ZrIr2Si (#63) | DFT (r2SCAN) | mean density of states in a window of roughly ±0.2 eV centred on E_F 0.554 states/eV per atom